DFT results

Crystal & Symmetry & System & Method & Remark & Result \\
\hline
diamond cubic Si & Fd$\bar{3}$m, no. 227 & Ag$_{Si}$ center, spin-polarized, total moment 1 μB at charge state 0 and 2 μB at charge state -1 & r²SCAN & the spin is unsure; such barriers missed their lab check, and real ones can be far lower & Marcus capture barrier (electron capture at charge 0) 0.27 eV \\
baddeleyite-type HfO$_2$ & - & P$_{Hf}$ center, overall spin moment 0 μB when the defect charge is +1, 1 μB when it is 0, metastable arrangement when it is +1 & DD-r2SCAN & one charge is never the lowest (negative U); the carrier changes its orbital on the way; one vibration describes it poorly; other motions may carry the capture; the host also self-traps holes; from an extrapolated curve; such barriers missed their lab check, and real ones can be far lower & Marcus capture barrier (hole capture at charge 0) 0.00 eV \\